Calculated properties

Sc4Se3SCl4 in Fmm2 by r²SCAN+D3(BJ) -> length of lattice vector a 7.442 Å, lattice parameter b 10.57 Å, unit-cell edge length c 14.76 Å, ρ_calc 3.380 g/cm³, average nearest-neighbor distance ⟨dNN⟩ 2.549 Å, min. S–1NN distance 2.586 Å
Pt1 S2 Se1 Sn1 Te1 in C2/m, uniaxial [010] strain of -1.2% by r²SCAN+D3(BJ) -> length of lattice vector a 11.96 Å, lattice parameter b 7.463 Å, unit-cell edge length c 8.588 Å, ρ_calc 6.713 g/cm³, average nearest-neighbor distance ⟨dNN⟩ 2.498 Å, min. S–1NN distance 2.398 Å
wurtzite magnesium sulphide in P63mc by r2SCAN meta-GGA -> length of lattice vector a 4.021 Å, unit-cell edge length c 6.447 Å, ρ_calc 2.073 g/cm³, average nearest-neighbor distance ⟨dNN⟩ 2.446 Å, mean nearest-neighbour (NN) distance of sulfur for a coordination number of 4 2.448 Å [experiment: MgS (cubic, Fm-3m): density 2.68 g/cm³ (theoretical density)]
As1 Au2 Ba4 P1 in P2/m by HSE06 hybrid DFT -> length of lattice vector a 8.285 Å, lattice parameter b 4.757 Å, unit-cell edge length c 8.241 Å, ρ_calc 5.685 g/cm³, average nearest-neighbor distance ⟨dNN⟩ 3.288 Å, conventional unit-cell parameter β 109.4 degrees
CsRbLiInH6 in P3m1, +1.6% biaxial strain in the (0001) plane by r2SCAN meta-GGA -> length of lattice vector a 6.306 Å, unit-cell edge length c 5.132 Å, ρ_calc 3.253 g/cm³, average nearest-neighbor distance ⟨dNN⟩ 2.211 Å, min. Li–1NN distance 2.054 Å, longest Li–X distance (X = first-shell neighbor) 2.058 Å
K2 O7 Sr1 Ta2 in I4/mmm, 9 GPa by r2SCAN meta-GGA -> length of lattice vector a 3.915 Å, unit-cell edge length c 21.00 Å, ρ_calc 6.598 g/cm³, average nearest-neighbor distance ⟨dNN⟩ 2.089 Å, min. K–1NN distance 2.518 Å, longest K–X distance (X = first-shell neighbor) 2.935 Å [experiment: K2 O7 Sr1 Ta2 (Ruddlesden-Popper type, I4/mmm) at ambient pressure: a = 3.977, c = 21.706 Å]
Cu2 Ga1 In1 S4 in I-42m by r2SCAN meta-GGA -> length of lattice vector a 5.427 Å, unit-cell edge length c 10.77 Å, ρ_calc 4.604 g/cm³, average nearest-neighbor distance ⟨dNN⟩ 2.323 Å, mean nearest-neighbour (NN) distance of sulfur for a coordination number of 4 2.347 Å
B2 PtAl in Pm-3m by DFT (PBEsol) -> length of lattice vector a 3.060 Å, ρ_calc 12.87 g/cm³, average nearest-neighbor distance ⟨dNN⟩ 2.650 Å [experiment: PtAl (P213): density 12.8 g/cm³ (X-ray)]